Relaxed structures from a DFT study of N on O's site near the interface of amorphous Al2O3 on amorphous In3GaZn2O8

They can include metastable forms and reference structures, such as a clean host or a free molecule. Learned potentials proposed many of the starting structures, and made any amorphous part.

A periodic cell (Al52Ga10In30NO157Zn20, charge +3), relaxed in r2SCAN:
270
Lattice="11 0 0 0 11 0 0 0 26.1985" pbc="T T T"
O 0.297 9.989 0.242
O 7.57 9.372 0.276
In 8.249 3.33 0.428
In 2.6 3.789 0.587
Zn 6.827 0.12 0.681
Zn 3.515 0.355 0.688
O 5.602 7.155 0.687
O 9.162 5.041 0.982
Ga 5.807 5.263 1.046
In 9.427 8.998 1.037
In 0.01 5.98 1.057
In 3.502 7.425 1.085
O 6.022 3.075 1.208
O 1.329 7.649 1.182
O 3.92 5.215 1.388
Zn 0.037 2.588 1.633
O 3.251 9.707 1.7
O 3.285 2.092 1.826
O 9.205 2.167 1.912
Zn 1.345 9.599 1.954
O 0.945 4.246 2.241
O 9.715 7.293 2.366
O 5.939 10.954 2.421
O 0.877 0.86 2.5
Zn 8.561 5.535 2.743
O 8.969 10.29 2.707
In 5.313 1.974 2.829
O 6.627 5.666 2.771
O 3.914 7.317 3.151
Ga 10.422 0.162 3.41
Ga 2.365 1.586 3.377
Zn 4.17 5.26 3.365
In 4.316 9.51 3.481
Zn 8.823 2.642 3.723
O 0.328 9.481 3.733
Ga 10.217 7.9 4.038
O 3.739 0.547 4.111
O 4.786 3.591 4.116
O 9.444 4.455 4.143
In 7.339 10.534 4.062
O 7.087 1.744 4.156
In 0.631 4.593 4.33
In 6.604 6.918 4.556
Zn 2.549 7.158 4.6
O 6.004 8.99 4.558
O 10.051 1.34 4.742
O 1.772 2.667 4.735
O 2.681 5.264 4.716
O 0.546 6.863 4.782
O 8.582 7.893 4.886
O 3.178 8.836 5.288
Zn 1.374 9.522 5.43
In 6.292 3.15 5.526
O 7.11 5.114 5.671
Zn 3.75 0.524 6.101
In 3.197 3.888 6.112
O 5.121 6.701 6.071
O 7.953 10.47 6.126
Zn 1.115 1.681 6.274
O 0.182 4.603 6.383
In 9.078 4.718 6.393
O 4.596 2.293 6.491
In 9.136 1.079 6.617
O 1.935 10.94 6.587
O 8.038 2.844 6.675
O 0.01 8.924 6.727
In 4.693 8.526 6.83
Zn 0.257 6.59 6.928
In 8.8 8.606 6.944
Zn 5.983 5.555 7.375
O 9.324 6.618 7.38
O 4.716 10.518 7.451
O 2.125 2.815 7.61
O 10.9 1.045 7.673
O 6.823 8.589 7.841
O 4.249 4.63 7.938
Ga 0.518 10.254 7.985
In 6.614 10.797 8.255
O 8.334 0.877 8.564
In 4.043 2.476 8.607
O 9.646 3.899 8.711
O 7.207 5.032 8.717
O 0.971 6.387 8.801
O 3.979 8.119 8.844
In 7.726 3.001 8.899
O 9.717 9.627 8.915
O 5.97 1.774 8.983
In 0.507 3.088 8.955
Zn 9.072 5.792 9.198
O 1.593 9.816 9.462
Zn 2.034 7.859 9.645
In 3.882 10.077 9.698
O 3.264 1.012 9.838
In 6.318 7.9 9.768
In 3.876 5.248 9.914
N 0.053 6.177 9.918
O 6.005 9.976 10.198
In 9.31 0.443 10.343
O 1.968 3.884 10.271
O 10.98 1.587 10.378
O 8.276 7.301 10.395
Ga 9.681 8.501 10.368
Zn 1.54 0.528 10.591
O 4.524 3.33 10.646
O 0.144 7.449 10.679
O 5.463 6.337 10.779
O 7.95 2.057 10.923
Zn 5.91 1.932 10.966
O 2.723 6.625 11.028
Ga 2.965 2.891 11.595
O 9.638 9.817 11.679
In 1.169 5.355 11.793
O 3.702 9.469 11.861
Zn 7.763 6.621 12.218
In 4.33 7.341 12.248
O 2.121 1.403 12.264
In 8.951 2.97 12.441
O 10.701 3.975 12.505
Zn 5.602 10.157 12.489
O 5.413 1.091 12.578
O 6.225 8.224 12.632
O 2.855 4.317 12.746
O 7.784 4.768 12.712
O 10.018 1.34 13.36
Ga 9.926 9.113 13.387
O 8.731 7.693 13.531
Ga 0.86 1.469 13.591
In 2.502 9.466 13.602
O 0.614 8.456 13.728
O 0.801 5.748 13.933
O 3.369 7.533 13.993
Ga 5.849 1.903 14.137
O 5.47 3.748 14.195
Al 10.979 4.26 14.241
O 7.687 2.492 14.289
Al 7.162 4.281 14.27
Zn 3.67 4.442 14.41
O 1.379 10.974 14.504
In 7.077 8.475 14.589
O 6.288 10.41 14.56
O 0.989 2.907 14.722
Al 0.706 7.145 14.93
O 9.409 9.984 14.93
In 9.145 1.086 15.287
O 9.555 4.437 15.278
O 7.223 5.662 15.4
O 3.081 9.392 15.684
Al 3.607 7.638 15.841
O 5.233 1.528 15.868
O 4.011 5.774 15.89
O 10.175 7.26 15.87
O 5.588 7.676 15.943
Al 8.937 5.974 16.007
O 1.887 6.891 16.184
Al 1.831 10.52 16.222
Al 6.094 10.997 16.215
O 3.009 3.536 16.251
Al 9.741 8.952 16.372
Al 1.249 2.641 16.52
Al 5.698 5.871 16.455
O 8.041 8.438 16.623
O 7.75 0.411 16.738
O 10.416 2.057 16.684
Al 2.352 5.214 16.701
O 2.093 1.133 16.82
Al 4.534 2.844 16.906
O 0.308 9.709 16.894
O 0.668 4.339 17
O 5.709 4.168 17.194
Al 9.773 3.649 17.252
O 5.477 9.835 17.379
Al 6.507 8.27 17.503
O 8.85 5.213 17.609
O 8.024 2.891 17.726
O 3.819 7.746 17.85
O 6.552 6.414 17.987
Al 7.234 4.438 18.107
O 2.581 10.256 18.19
Al 7.862 1.248 18.301
Al 4.065 9.397 18.336
O 4.196 2.018 18.405
O 2.533 5.307 18.445
Al 0.822 9.609 18.627
Al 2.535 1.124 18.659
O 1.413 2.567 18.715
Al 2.679 6.965 18.953
O 10.184 3.504 19.094
Al 1.075 4.371 19.05
O 6.441 0.624 19.162
O 1.303 8.011 19.171
O 10.101 9.084 19.185
O 9.282 0.875 19.297
O 6.787 8.559 19.253
Al 10.843 1.851 19.436
O 0.023 5.763 19.44
O 0.748 0.196 19.491
Al 7.174 6.822 19.7
Al 5.035 1.568 19.933
O 7.441 4.732 19.861
Al 9.397 5.039 19.88
Al 10.623 7.445 19.891
O 8.885 6.814 20.025
O 4.494 9.376 20.134
Al 9.425 10.343 20.197
Al 6.34 10.021 20.277
O 3.312 0.906 20.366
O 3.398 6.784 20.547
O 5.847 2.857 20.946
O 1.826 4.285 20.856
O 5.902 6.413 20.893
O 7.935 10.216 21.055
O 0.401 1.883 21.19
Al 6.1 4.653 21.301
Al 4.783 7.783 21.288
Al 0.901 0.17 21.369
O 5.52 0.385 21.381
Al 3.752 10.516 21.446
O 2.051 9.828 21.539
O 9.769 4.622 21.578
Al 2.907 5.479 21.622
O 0.1 7.433 21.614
O 10.374 10.362 21.671
Al 1.35 3.05 22.014
O 6.109 8.807 21.989
Al 6.452 1.706 22.248
O 4.327 4.583 22.229
Al 1.664 8.122 22.363
Al 0.059 5.713 22.462
O 8.126 2.226 22.639
O 3.573 8.213 22.597
Al 7.535 9.547 22.633
O 7.139 4.799 22.828
O 1.823 6.258 22.778
Al 8.774 4.012 22.917
O 2.721 2.367 22.976
O 0.564 3.956 23.252
O 3.917 10.877 23.282
O 0.908 0.399 23.404
Al 10.435 9.981 23.375
Al 4.104 3.353 23.484
O 8.957 8.857 23.454
O 7.02 0.037 23.587
O 5.558 2.341 23.682
Al 2.554 0.805 23.828
O 9.818 5.821 23.76
O 0.719 8.789 23.858
Al 8.442 1.378 24.2
Al 6.523 5.678 24.249
O 4.99 6.409 24.206
Al 4.112 7.872 24.211
Al 5.363 10.767 24.299
Al 9.223 7.32 24.352
O 9.761 0.237 24.572
O 9.261 3.285 24.568
O 7.547 7.032 24.846
O 5.352 9.072 24.831
Al 0 3.731 24.867
O 3.988 3.348 25.277
Al 0.426 0.566 25.361
O 2.79 8.018 25.365
O 2.238 0.585 25.515
Al 5.655 2.563 25.592
O 6.549 4.508 25.603
Al 1.015 8.382 25.595
O 7.428 1.678 25.658
O 5.134 0.716 25.814
O 1.024 4.837 25.817
O 10.27 7.639 25.777
Al 6.523 8.14 25.788
O 0.308 2.275 25.9

A periodic cell (Al52Ga10In30NO157Zn20, charge +5), relaxed in r2SCAN:
270
Lattice="11 0 0 0 11 0 0 0 26.1985" pbc="T T T"
O 0.273 10.02 0.233
O 7.533 9.406 0.252
In 8.238 3.325 0.419
In 2.587 3.818 0.567
Zn 6.783 0.137 0.674
Zn 3.485 0.385 0.682
O 5.595 7.184 0.692
O 9.191 5.008 0.989
Ga 5.79 5.293 1.028
In 10.997 6.022 1.014
In 9.4 9.05 0.965
In 3.496 7.459 1.077
O 6.022 3.084 1.208
O 1.318 7.683 1.179
O 3.906 5.24 1.386
Zn 0.021 2.617 1.594
O 3.241 9.733 1.707
O 3.276 2.121 1.837
O 9.204 2.13 1.909
Zn 1.33 9.635 1.932
O 0.95 4.255 2.207
O 9.642 7.342 2.293
O 5.919 10.99 2.436
O 0.87 0.903 2.485
Zn 8.53 5.59 2.693
O 8.954 10.263 2.727
In 5.294 2.012 2.83
O 6.601 5.682 2.775
O 3.952 7.343 3.153
Zn 4.152 5.257 3.349
Ga 10.386 0.226 3.351
Ga 2.345 1.62 3.381
In 4.321 9.544 3.478
Zn 8.798 2.668 3.693
O 0.308 9.545 3.722
Ga 10.163 7.988 3.93
O 3.708 0.568 4.129
O 4.772 3.611 4.143
O 9.419 4.484 4.096
In 7.325 10.574 4.054
O 7.074 1.772 4.187
In 0.626 4.61 4.26
In 6.536 6.951 4.53
Zn 2.558 7.195 4.547
O 0.532 6.91 4.579
O 6.009 9.027 4.571
O 10.026 1.368 4.722
O 2.659 5.299 4.712
O 1.746 2.688 4.767
O 8.6 7.841 4.916
O 3.181 8.85 5.311
Zn 1.384 9.565 5.369
In 6.288 3.173 5.549
O 7.056 5.154 5.679
Zn 3.75 0.545 6.092
In 3.145 3.928 6.122
O 5.104 6.763 6.115
O 7.939 10.481 6.15
Zn 1.127 1.696 6.324
O 0.142 4.742 6.319
In 9.045 4.796 6.261
O 4.565 2.337 6.503
In 9.152 1.098 6.593
Zn 0.159 6.737 6.566
O 1.934 10.933 6.599
O 8.099 2.903 6.695
O 0.072 8.836 6.717
In 4.651 8.556 6.909
In 8.748 8.607 6.947
Zn 5.901 5.57 7.386
O 9.34 6.632 7.43
O 4.698 10.571 7.495
O 10.899 1.007 7.689
O 2.075 2.871 7.659
Ga 0.567 10.226 7.944
O 4.157 4.686 7.975
O 6.821 8.617 7.961
In 6.654 10.812 8.226
O 8.387 0.866 8.563
In 4.087 2.537 8.589
O 1.071 6.017 8.601
O 7.048 4.929 8.731
In 7.778 2.959 8.912
O 9.726 9.547 8.895
O 5.992 1.762 8.97
O 9.638 3.998 8.983
O 4.059 8.252 8.993
In 0.499 3.129 9.052
Zn 8.769 5.765 9.113
N 0.823 6.977 9.3
O 1.576 9.899 9.482
In 3.963 10.296 9.691
O 3.205 1.179 9.917
In 3.869 5.213 9.999
In 6.26 8.037 9.957
O 10.82 6.815 10.136
Zn 2.35 8.181 10.15
In 9.335 0.376 10.347
Ga 9.668 8.403 10.308
O 6.037 10.142 10.258
O 1.948 3.873 10.424
O 8.252 7.228 10.422
O 10.933 1.63 10.451
Zn 1.457 0.492 10.627
O 4.592 3.327 10.619
O 5.41 6.364 10.824
Zn 6.005 1.97 10.987
O 7.995 1.984 10.953
O 2.598 6.514 11.149
Ga 3.086 2.664 11.554
O 3.361 9.276 11.646
O 9.806 9.675 11.622
In 1.394 5.089 12.19
Zn 8.051 6.362 12.211
O 2.134 1.248 12.291
In 4.34 7.321 12.317
In 9.095 2.887 12.434
O 5.372 1.179 12.617
O 6.119 8.429 12.551
Zn 5.768 10.314 12.591
O 7.846 4.609 12.73
O 3.085 4.038 12.813
O 10.671 4.11 12.785
O 10.032 1.17 13.287
O 8.677 7.671 13.445
Ga 9.945 9.039 13.392
Ga 0.856 1.351 13.597
O 0.608 8.277 13.622
In 2.459 9.425 13.573
O 3.333 7.511 14.006
Ga 5.934 1.979 14.178
O 1.065 5.578 14.229
O 7.798 2.378 14.303
O 5.693 3.8 14.338
Al 7.478 4.248 14.436
Zn 3.838 4.327 14.483
In 7.028 8.381 14.535
O 1.284 10.833 14.515
Al 10.984 4.236 14.639
O 6.384 10.378 14.573
O 0.944 2.747 14.72
O 9.392 9.876 14.934
Al 0.77 7.113 14.97
In 9.177 0.989 15.28
O 9.298 4.446 15.288
O 7.193 5.755 15.4
O 3.134 9.409 15.634
O 10.221 7.215 15.836
O 5.264 1.511 15.875
O 3.98 5.768 15.872
Al 3.617 7.652 15.87
O 5.568 7.672 15.924
O 3 3.507 16.244
Al 8.806 6.163 16.159
Al 1.85 10.469 16.229
Al 6.12 10.98 16.218
O 1.91 6.989 16.271
Al 5.666 5.838 16.438
Al 9.769 8.886 16.389
Al 1.236 2.603 16.527
O 0.559 4.363 16.587
Al 2.292 5.215 16.6
O 8.101 8.159 16.616
O 10.358 2.052 16.696
O 7.786 0.335 16.764
O 2.069 1.091 16.803
Al 4.519 2.814 16.919
O 0.317 9.666 16.885
Al 9.66 3.632 17.247
O 5.668 4.158 17.218
O 5.501 9.8 17.358
Al 6.501 8.223 17.497
O 7.966 2.888 17.737
O 8.81 5.22 17.668
O 3.846 7.729 17.85
O 6.505 6.39 17.996
Al 7.172 4.437 18.15
O 2.59 10.218 18.156
Al 7.843 1.23 18.302
Al 4.085 9.383 18.333
O 4.161 1.986 18.402
O 2.405 5.285 18.36
Al 2.5 1.102 18.643
O 1.385 2.625 18.589
Al 0.826 9.6 18.62
Al 2.646 6.94 18.896
O 6.414 0.617 19.15
O 10.189 3.525 19.051
Al 1.086 4.367 19.187
O 1.287 8.002 19.171
O 6.788 8.555 19.236
O 10.095 9.098 19.166
O 9.274 0.881 19.288
O 0.78 0.233 19.419
Al 10.824 1.856 19.375
O 0.017 5.759 19.468
Al 7.154 6.823 19.714
Al 5.005 1.562 19.935
O 7.418 4.734 19.888
Al 9.369 5.053 19.863
Al 10.609 7.454 19.895
O 8.871 6.827 20.003
O 4.483 9.375 20.121
Al 9.399 10.345 20.185
Al 6.324 10.014 20.276
O 3.266 0.907 20.366
O 3.386 6.751 20.491
O 5.813 2.859 20.942
O 1.862 4.257 20.862
O 5.884 6.417 20.9
O 7.918 10.225 21.049
O 0.42 1.91 21.117
Al 0.914 0.194 21.327
Al 6.074 4.655 21.316
Al 4.758 7.78 21.26
O 5.492 0.387 21.369
Al 3.734 10.513 21.437
O 2.033 9.824 21.506
O 9.744 4.63 21.562
Al 2.908 5.494 21.625
O 0.059 7.455 21.619
O 10.382 10.391 21.628
Al 1.344 3.036 22.028
O 6.09 8.814 21.962
Al 6.429 1.706 22.241
O 4.321 4.602 22.244
Al 1.637 8.134 22.345
Al 0.028 5.723 22.453
O 8.105 2.229 22.62
O 3.551 8.192 22.569
Al 7.512 9.554 22.626
O 1.793 6.264 22.747
O 7.12 4.802 22.832
Al 8.748 4.005 22.897
O 2.72 2.38 22.984
O 0.539 3.962 23.231
Al 10.427 10.007 23.335
O 3.894 10.871 23.271
O 0.897 0.44 23.36
O 8.951 8.876 23.428
Al 4.098 3.366 23.49
O 6.996 0.048 23.572
O 5.543 2.343 23.682
Al 2.542 0.811 23.817
O 9.808 5.824 23.764
O 0.717 8.828 23.839
Al 8.422 1.388 24.184
Al 6.518 5.693 24.248
O 4.984 6.425 24.227
Al 4.096 7.883 24.192
Al 9.216 7.337 24.325
Al 5.341 10.782 24.29
O 9.751 0.251 24.545
O 9.236 3.29 24.553
Al 10.97 3.763 24.848
O 7.542 7.055 24.836
O 5.332 9.085 24.809
Al 0.404 0.595 25.334
O 3.986 3.366 25.283
O 2.778 8.037 25.354
O 2.212 0.588 25.5
O 7.41 1.683 25.649
Al 5.644 2.569 25.59
O 6.548 4.531 25.612
Al 1.008 8.414 25.572
O 10.27 7.662 25.745
O 5.108 0.728 25.811
O 1.011 4.862 25.794
Al 6.501 8.156 25.767
O 0.292 2.301 25.875

A periodic cell (Al52Ga10In30NO157Zn20, charge +5), relaxed in r2SCAN:
270
Lattice="11 0 0 0 11 0 0 0 26.1985" pbc="T T T"
O 7.594 9.349 0.242
O 0.355 10.052 0.232
In 8.243 3.263 0.394
In 2.628 3.772 0.483
Zn 6.785 0.03 0.715
Zn 3.479 0.36 0.709
O 5.652 7.189 0.709
Ga 5.831 5.31 1.005
In 9.467 9.07 1.001
In 0.117 6.08 1.055
O 6.075 2.944 1.183
O 9.498 4.67 1.174
In 3.575 7.486 1.153
O 3.944 5.22 1.341
O 1.415 7.727 1.25
Zn 10.925 2.995 1.519
O 3.287 9.696 1.736
O 3.303 2.148 1.823
Zn 1.336 9.699 2.026
O 9.391 2.011 2.123
O 1.091 4.388 2.259
O 9.67 7.266 2.299
O 0.978 0.765 2.485
O 5.922 10.949 2.476
O 6.756 5.577 2.644
Zn 8.655 5.536 2.722
O 8.921 10.298 2.658
In 5.296 1.987 2.842
Ga 10.278 0.473 3.137
O 4.261 7.227 3.236
Ga 2.32 1.665 3.347
Zn 3.981 5.118 3.27
In 4.335 9.639 3.515
O 0.198 9.503 3.685
Zn 8.873 2.738 3.857
Ga 10.118 7.958 3.961
O 3.718 0.66 4.125
O 7.119 1.798 4.145
In 7.362 10.563 4.057
O 4.705 3.576 4.165
O 9.503 4.544 4.298
In 0.662 4.754 4.264
In 6.354 6.935 4.272
O 5.995 9.056 4.647
O 1.706 2.781 4.711
O 0.388 6.834 4.725
O 10.145 1.387 4.752
O 2.647 5.318 4.809
O 8.517 7.746 4.909
Zn 3.164 7.11 4.953
Zn 1.346 9.639 5.234
O 3.186 8.961 5.26
O 6.852 5.147 5.466
In 6.308 3.101 5.561
In 3.273 3.766 6.015
O 4.96 6.793 5.981
O 8.026 10.505 6.048
Zn 3.704 0.506 6.111
Zn 1.062 1.707 6.227
In 8.736 5.071 6.308
O 4.655 2.233 6.517
O 1.871 10.964 6.535
In 9.165 1.124 6.572
O 8.176 2.978 6.638
O 0.089 4.506 6.596
Zn 0.268 7.143 6.625
O 10.969 9.062 6.637
In 4.952 8.643 6.818
In 8.764 8.668 6.92
Zn 5.804 5.581 7.251
O 9.511 6.671 7.435
O 4.737 10.587 7.465
O 2.133 2.792 7.581
O 10.902 1.124 7.724
N 0.701 4.756 7.696
O 1.296 5.841 7.769
O 4.218 4.619 7.887
O 6.915 8.699 7.908
Ga 0.538 10.312 7.964
O 7.334 5.036 8.264
In 6.586 10.901 8.374
O 8.377 0.874 8.513
In 4.021 2.462 8.62
O 4.337 8.067 8.814
In 7.81 2.997 8.896
O 9.769 9.534 8.939
O 6.01 1.908 8.983
In 0.482 2.919 9.169
Zn 8.962 5.763 9.193
O 9.632 3.943 9.326
O 1.584 9.793 9.404
In 3.847 9.961 9.598
O 3.305 0.921 9.777
In 3.881 5.32 9.837
In 6.311 7.976 9.881
In 9.295 0.29 10.331
O 1.875 3.98 10.331
O 5.978 10.072 10.264
O 8.286 7.2 10.354
Ga 9.793 8.324 10.367
O 0.009 1.37 10.475
Zn 1.712 8.192 10.521
O 4.446 3.358 10.605
Zn 1.675 0.459 10.705
O 0.101 7.117 10.713
O 5.497 6.289 10.797
O 7.934 1.892 10.912
Zn 5.882 1.992 10.988
O 2.708 6.597 10.966
O 3.141 9.266 11.627
O 9.653 9.673 11.649
Ga 2.929 3.043 11.659
In 1.127 5.465 11.858
Zn 7.997 6.413 12.174
In 4.311 7.281 12.239
O 2.179 1.5 12.292
In 9.014 2.876 12.329
O 10.736 3.96 12.424
Zn 5.802 10.295 12.532
O 5.383 1.143 12.603
O 7.783 4.611 12.596
O 6.075 8.4 12.551
O 2.908 4.468 12.787
O 10.045 1.293 13.329
Ga 9.893 9.049 13.382
O 8.642 7.654 13.476
Ga 0.874 1.456 13.586
In 2.473 9.42 13.633
O 0.588 8.398 13.718
O 0.735 5.727 13.961
O 3.393 7.519 13.994
Ga 5.872 1.963 14.162
O 5.596 3.799 14.234
Al 10.899 4.234 14.179
O 7.726 2.407 14.261
Al 7.386 4.253 14.294
Zn 3.783 4.466 14.427
O 1.389 10.963 14.502
In 6.989 8.39 14.553
O 6.344 10.386 14.565
O 0.921 2.908 14.707
O 9.412 9.95 14.903
O 9.337 4.494 14.963
Al 0.672 7.119 14.96
In 9.127 1.046 15.26
O 7.191 5.721 15.345
O 3.042 9.355 15.694
O 5.236 1.51 15.867
O 4 5.752 15.927
O 10.134 7.239 15.859
Al 3.594 7.609 15.87
Al 8.903 5.951 15.957
O 5.553 7.658 15.954
O 2.983 3.505 16.246
O 1.871 6.856 16.185
Al 1.803 10.499 16.24
Al 6.108 10.978 16.214
Al 5.704 5.836 16.442
Al 9.703 8.936 16.361
Al 1.196 2.629 16.492
O 8.007 8.431 16.594
O 10.36 2.06 16.667
Al 2.322 5.173 16.699
O 7.76 0.38 16.759
O 2.024 1.12 16.836
Al 4.518 2.818 16.91
O 0.275 9.678 16.907
O 0.599 4.303 17.01
O 5.712 4.134 17.194
Al 9.741 3.551 17.432
O 5.464 9.82 17.375
O 8.836 5.12 17.512
Al 6.497 8.253 17.498
O 8.007 2.837 17.825
O 3.807 7.73 17.856
O 6.571 6.378 17.981
Al 7.227 4.407 18.119
O 2.563 10.231 18.185
Al 7.859 1.179 18.339
Al 4.058 9.383 18.343
O 4.174 1.979 18.403
O 2.502 5.277 18.443
Al 0.805 9.566 18.64
Al 2.506 1.097 18.666
O 1.381 2.539 18.763
Al 2.679 6.933 18.954
Al 1.086 4.337 19.102
O 6.432 0.565 19.196
O 10.153 3.459 19.216
O 1.294 7.965 19.186
O 6.79 8.528 19.249
O 10.107 9.041 19.236
O 9.288 0.833 19.338
O 0.75 0.153 19.525
Al 10.845 1.804 19.516
O 0.008 5.701 19.521
Al 7.181 6.8 19.694
Al 5.017 1.516 19.924
O 7.462 4.697 19.878
Al 10.632 7.404 19.936
Al 9.388 5.008 20.012
O 8.885 6.78 20.062
O 4.495 9.338 20.144
Al 9.441 10.303 20.241
Al 6.349 9.968 20.302
O 3.308 0.858 20.373
O 3.415 6.745 20.537
O 5.845 2.811 20.937
O 1.862 4.242 20.87
O 5.913 6.374 20.887
O 7.946 10.171 21.084
O 0.423 1.838 21.249
Al 6.093 4.621 21.291
Al 4.794 7.744 21.278
Al 0.924 0.122 21.389
O 5.509 0.328 21.414
Al 3.753 10.47 21.465
Al 2.943 5.444 21.618
O 2.062 9.777 21.569
O 9.719 4.633 21.725
O 0.117 7.375 21.665
O 10.392 10.336 21.716
Al 1.403 3.007 22.037
O 6.137 8.744 21.981
Al 6.427 1.656 22.214
O 4.366 4.552 22.228
Al 1.697 8.077 22.393
Al 0.138 5.668 22.526
O 8.121 2.067 22.644
O 3.613 8.161 22.612
Al 7.577 9.441 22.64
O 7.125 4.7 22.831
O 1.896 6.228 22.792
Al 8.684 3.794 22.88
O 2.784 2.329 22.971
O 0.635 3.934 23.254
O 3.902 10.823 23.32
Al 10.498 9.961 23.419
O 0.928 0.37 23.464
Al 4.164 3.314 23.473
O 9.022 8.803 23.477
O 7.04 10.902 23.636
O 5.598 2.261 23.692
Al 2.572 0.801 23.861
O 0.771 8.754 23.89
O 10.153 5.822 24.017
Al 8.35 1.147 24.189
Al 4.144 7.793 24.224
Al 6.599 5.624 24.258
O 5.062 6.349 24.267
Al 5.361 10.675 24.297
Al 9.352 7.299 24.398
O 9.771 0.2 24.605
O 9.188 3.399 24.561
Al 10.899 3.991 24.817
O 7.652 6.97 24.845
O 5.391 8.992 24.808
O 4.075 3.329 25.264
Al 0.412 0.69 25.378
O 2.854 8.017 25.405
O 2.234 0.779 25.561
Al 5.658 2.433 25.606
Al 1.098 8.444 25.634
O 7.456 1.585 25.677
O 6.65 4.526 25.674
Al 6.584 8.092 25.748
O 5.13 0.624 25.823
O 1.09 4.902 25.828
O 0.201 2.416 25.875
O 10.339 7.684 25.851
